Calculated properties

When free-standing wz-GaN(0001) (bulk space group P6_3mc, thickness of 7 cation layers) (2×2 cell, 3 OH⁻ on the positive face and 3 H⁺ on the negative face, 1 In substituting Ga per 35 Å² cell, dopants in the outermost cation layer of the positive face) is calculated with r2SCAN+rVV10 (remark: not checked against measurements), the average bond-vector distortion on doping, cation layer 7 counted from the P⁺ face is 0.00 Å.

We ran r2SCAN+rVV10 on a free-standing (0001) film of 7 cation layers cut from wurtzite (P63mc) ZnO (2×2 cell, with 2 × (OH⁻ added on the positive face and H⁺ added on the negative face), doped with 1 Ga for Zn and 1 N for O per 36 Å² cell, dopants in the outermost cation layer at the polarization's positive face) (remark: not checked against measurements) and found that its average bond-vector distortion on doping, cation layer 7 counted from the P⁺ face is 0.00 Å.